Simulation summary

DFT (PBEsol) run on La3 N1 Sn1 (space group R3̄m, no. 166) finished: density = 7.12 g/cm³, energy above competing phases = 30 meV/atom, states at Fermi level = 0.84 per eV per atom
r2SCAN meta-GGA run on K1 O2 Ta1 (space group P6₃/mmc, no. 194) finished: density = 8.35 g/cm³, energy above competing phases = 153 meV/atom, cohesive energy = 5.92 eV/atom
r2SCAN+rVV10 run on RbSrBi (space group P4/nmm) finished: density = 4.51 g/cm³, energy above competing phases = 25 meV/atom, cohesive energy = 2.63 eV/atom
r2SCAN meta-GGA run on Co3Cu6Ag2Au2Al6 (space group I4/mmm) finished: density = 8.87 g/cm³, energy above competing phases = 25 meV/atom, cohesive energy = 4.06 eV/atom, states at Fermi level = 0.24 per eV per atom
r2SCAN meta-GGA run on Mg1 Mo3 S4 (space group P1, no. 1) finished: density = 5.06 g/cm³, energy above competing phases = -16 meV/atom, cohesive energy = 4.79 eV/atom
r2SCAN meta-GGA run on Pd4AuIn (space group C2/m) finished: density = 12.73 g/cm³, energy above competing phases = 18 meV/atom, cohesive energy = 4.06 eV/atom, states at Fermi level = 0.39 per eV per atom
r2SCAN+rVV10 run on Ga2 In1 Te3 (space group C2/m, no. 12) finished: density = 5.00 g/cm³, energy above competing phases = 18 meV/atom, cohesive energy = 3.09 eV/atom
r2SCAN+rVV10 run on Fe8 Se18 Sn1 (space group Pnnm, no. 58) finished: density = 7.05 g/cm³, energy above competing phases = 67 meV/atom, cohesive energy = 3.67 eV/atom
r2SCAN meta-GGA run on Ge5 Y2 (space group Immm, no. 71) finished: density = 6.10 g/cm³, energy above competing phases = 41 meV/atom, cohesive energy = 4.50 eV/atom, states at Fermi level = 0.34 per eV per atom
r2SCAN meta-GGA run on B2 C1 S1 (space group I4̄2d, no. 122) finished: density = 3.09 g/cm³, energy above competing phases = 75 meV/atom, cohesive energy = 5.96 eV/atom
r2SCAN meta-GGA run on Hf1 O12 Sn4 Zr3 (space group P1, no. 1) finished: density = 6.69 g/cm³, energy above competing phases = 48 meV/atom, cohesive energy = 6.30 eV/atom
r2SCAN meta-GGA run on In1 Sb1 Te1 Zn1 (space group Pmn2₁, no. 31) finished: density = 5.59 g/cm³, energy above competing phases = 29 meV/atom, cohesive energy = 2.55 eV/atom
r2SCAN meta-GGA run on BaSi2Se5 (space group I-42d) finished: density = 4.17 g/cm³, energy above competing phases = -1 meV/atom, cohesive energy = 4.05 eV/atom
r2SCAN+rVV10 run on ScTe (space group P4/nmm), no spin finished: density = 5.70 g/cm³, cohesive energy = 4.66 eV/atom, states at Fermi level = 0.622 per eV per atom; vs measured: ScTe (hexagonal, P63/mmc): density 5.65 g/cm³ (298 K)
r2SCAN meta-GGA run on Y2Mg2B2N5Cl (space group R-3m) finished: density = 3.51 g/cm³, energy above competing phases = 42 meV/atom, cohesive energy = 5.64 eV/atom
DFT (PBEsol) run on Al4 Co1 Li2 Ni1 (space group P4/mmm, no. 123) finished: density = 3.85 g/cm³, energy above competing phases = 74 meV/atom, states at Fermi level = 0.34 per eV per atom